Computed values

Ag5InAsO6 in P312 / SevenNet-0 (machine-learned potential) / elastic modulus C44: 17.68 GPa